Simulation summary

the reaction MoCl4* → MoCl3* + Cl* on Si-terminated Mo3Si(110) precovered with 7.4 Cl per nm², 1.35 nm² cell by harmonic transition-state theory on optB88-vdW//rev-vdW-DF2 (remark: the same calculation in rev-vdW-DF2 missed its lab check on clean surfaces' barriers; the layer rearranges into a higher form than its reference, and a lower one may exist; any barrier to entering the layer is left out; may be too fast, as any rise to the separated fragments isn't counted) → log₁₀ of the reaction probability per gas-surface collision at 300 °C, without blocking by the layer -5.9